Simulation summary

compound & case & theory & remark & result \\
\hline
SnSSe (S-Sn-Se from the bottom) on ZrSe2 bilayer in AbC CbA stacking & sites lettered from the bottom, anions in capitals, strained to a common lattice & optB86b-vdW & not checked against measurements; rough, as the gap is nearly or fully closed; sensitive to the choice of valence shells & energy relative to AbC AcB stacking 84.77 meV per unit cell; interlayer spacing between the facing atomic planes 3.600 Å \\
a bilayer of ZrSSe (S-Zr-Se from the bottom) midway between AbC AcB and AbC BaC stacking & sites lettered from the bottom, anions in capitals & DFT-LDA & not checked against measurements & energy relative to AbC AcB stacking 8.49 meV per unit cell; interlayer spacing between the facing atomic planes 2.979 Å; electrostatic potential step (vacuum above minus below) -124.9 mV \\
bilayer of HfSSe (Se-Hf-S from the bottom) on HfSSe (S-Hf-Se from the bottom) midway between AbC AcB and AbC BaC stacking & sites lettered from the bottom, anions in capitals & RPA@PBEsol on r2SCAN+rVV10 geometries & not checked against measurements; sensitive to the layer spacing, which this method didn't relax & energy relative to AbC AcB stacking 13.03 meV per unit cell \\
antiparallel bilayer of MgCl2 on ZrS2 with its upper layer shifted 5/12 of the cell's long diagonal from AbC CbA stacking & sites lettered from the bottom, anions in capitals, strained to a common lattice, AbC AcB is at 1/3 & r2SCAN+rVV10 & not checked against measurements & energy relative to AbC AcB stacking 7.48 meV per unit cell; interlayer spacing between the facing atomic planes 3.153 Å; electrostatic potential step (vacuum above minus below) 81.5 mV \\